- CsPd5BiS2 (P4/mmm, tetragonal): r²SCAN V/N 21 Å^3/atom
- Pt2CuZn (Fm-3m, cubic): r²SCAN ρ(300 K) for 8 nm × 8 nm wire from r2SCAN 29.3 μΩ·cm
- LiRh2Sn (Fm-3m): phonons alone in r²SCAN, at 300 K electron MFP at room temperature from r²SCAN 31.7 nm
- Na3Dy(BO3)2 (P212121): r²SCAN r2SCAN full-QHA average linear CTE at room temperature 9.6 ppm/°C, percentage of the positive CTE contribution offset by negative-Grüneisen modes at room temperature (r2SCAN) 20 %, thermal expansion coefficient along the axis of lowest expansion at room temperature calculated with r2SCAN -24.7 ppm/°C